crystal, case, theory, remark, log10 of the desorption rate constant of the gaseous product in s⁻¹ at 250 °C
methylated a-SiO2 (SiOCH model) with 2.8 Si-CH3 and 1.4 OH per nm², "reaction O-H* + PH3 → O-PH2* + H2, in-plane cell area 1.45 nm², pressure of the gas 10 Pa", transition-state theory on rev-vdW-DF2//r2SCAN+rVV10, not checked against measurements; one patch of a glass that a learned potential made; the slab may have a lower form, 12.4